DFT results

1. Co5Ni2Cu in P3m1: r2SCAN D(E) averaged from about 0.2 eV below to about 0.2 eV above EF 0.762 states/eV per atom, degree of spin polarisation around EF -64.99 %, largest single-site spin moment (m_max) 1.899 μB
2. orthorhombic Au3Zn3Ga2 in Amm2, lattice fixed to that of Cd3Zn3Ga2: LDA (remark: doubtful) D(E) averaged from about 0.2 eV below to about 0.2 eV above EF 0.265 states/eV per atom